DFT results

Crystal  Symmetry  System  Functional  Remark  Result
L12 Pt3In  Pm-3m  Y substituting for In, 25% Y  HSEsol  -  electronic DOS in a window of about ±0.4 eV centered on the Fermi energy 0.535 states/eV per atom
Al4CuRu4Nb  Amm2  neutral Al_Ru (next to 4 Al, 4 Nb and 6 Ru), simulation box of 40 atoms  hybrid DFT (HSE06)  -  electronic DOS in a window of about ±0.4 eV centered on the Fermi energy 0.237 states/eV per atom
NiCuTl2F6  P4/mmm  Pb_Tl, 1-in-6 replacement  HSE03  not the ground state  electronic DOS in a window of about ±0.4 eV centered on the Fermi energy 0.062 states/eV per atom; spin polarisation in the vicinity of the Fermi level -100 %; M_tot per cell 8 Bohr magnetons; largest local magnetic moment (spin contribution) 1.804 Bohr magnetons
RhMo3Nb4  Pmmm  -  DFT-PBEsol  -  electronic DOS in a window of about ±0.4 eV centered on the Fermi energy 0.677 states/eV per atom
Al5Cu2  R-3m  -  DFT-PBEsol  -  electronic DOS in a window of about ±0.4 eV centered on the Fermi energy 0.350 states/eV per atom
In3Ir  Cmcm  Sn_In (3-fold site), 1-in-18 replacement  DFT-PBEsol  -  electronic DOS in a window of about ±0.4 eV centered on the Fermi energy 0.391 states/eV per atom
Rh2MgSi  Fm-3m  neutral V_Rh, simulation box of 32 atoms  HISS  -  electronic DOS in a window of about ±0.4 eV centered on the Fermi energy 0.210 states/eV per atom
GaPdRhTi  I-4m2  In_Ga, 1-in-8 replacement  HSE12s  -  electronic DOS in a window of about ±0.4 eV centered on the Fermi energy 0.236 states/eV per atom
YPo  Fm-3m  -  r2SCAN+rVV10+SOC  -  electronic DOS in a window of about ±0.4 eV centered on the Fermi energy 0.615 states/eV per atom
PtNi3La2Si2Ge2  I212121  -  hybrid DFT (HSE06)  -  electronic DOS in a window of about ±0.4 eV centered on the Fermi energy 0.429 states/eV per atom; alloy formation enthalpy from the P-4m2 parent compounds La2Ni3PtGe4 and La2Ni3PtSi4 2.686 meV/atom
GaMnSc2C  C2/m  -  WC  -  electronic DOS in a window of about ±0.4 eV centered on the Fermi energy 0.470 states/eV per atom
La10Ge3As3  P31m  neutral V_La (next to 3 As, 3 Ge and 8 La), simulation box of 48 atoms  r2SCAN+SOC  -  electronic DOS in a window of about ±0.4 eV centered on the Fermi energy 0.898 states/eV per atom
CrZr2HfN4  I-4m2  -  DFT-PBEsol  -  electronic DOS in a window of about ±0.4 eV centered on the Fermi energy 0.393 states/eV per atom; spin polarisation in the vicinity of the Fermi level 26.46 %; largest local magnetic moment (spin contribution) 2.519 Bohr magnetons
IrGe4  P3121  -  hybrid DFT (HSE06)  -  electronic DOS in a window of about ±0.4 eV centered on the Fermi energy 0.179 states/eV per atom
Co3WTi2Ge3  Amm2  -  DFT-PBEsol  -  electronic DOS in a window of about ±0.4 eV centered on the Fermi energy 0.828 states/eV per atom; spin polarisation in the vicinity of the Fermi level -3.10 %; largest local magnetic moment (spin contribution) 0.359 Bohr magnetons
Zn7Co5Ca  C2  -  hybrid DFT (HSE06)  -  electronic DOS in a window of about ±0.4 eV centered on the Fermi energy 0.278 states/eV per atom; spin polarisation in the vicinity of the Fermi level 0.43 %; largest local magnetic moment (spin contribution) 2.059 Bohr magnetons
hexagonal close-packed ruthenium  -  Ag_Ru, doped with 6.25% silver  DFT (LDA)  -  electronic DOS in a window of about ±0.4 eV centered on the Fermi energy 0.933 states/eV per atom
ZrAuZn2  F-43m  neutral H interstitial, 32-atom cell  DFT (r2SCAN)  -  electronic DOS in a window of about ±0.4 eV centered on the Fermi energy 0.343 states/eV per atom
RuZnCd5  Immm  -  hybrid DFT (HSE06)  -  electronic DOS in a window of about ±0.4 eV centered on the Fermi energy 0.341 states/eV per atom
Ca2PtAu  Amm2  -  OFR2  -  electronic DOS in a window of about ±0.4 eV centered on the Fermi energy 0.374 states/eV per atom
ordered W0.5Mo4.5Ge3  C2  -  MS0  -  electronic DOS in a window of about ±0.4 eV centered on the Fermi energy 0.649 states/eV per atom
RhLa2Si3  P6/mmm  Ga_Si, 1-in-12 replacement  DFT (r2SCAN)  -  electronic DOS in a window of about ±0.4 eV centered on the Fermi energy 0.461 states/eV per atom
Al3AuNi4  P4/mmm  -  HSE12s  -  electronic DOS in a window of about ±0.4 eV centered on the Fermi energy 0.346 states/eV per atom
In4Rh2IrSr  C2/m  -  DFT-PBEsol  -  electronic DOS in a window of about ±0.4 eV centered on the Fermi energy 0.508 states/eV per atom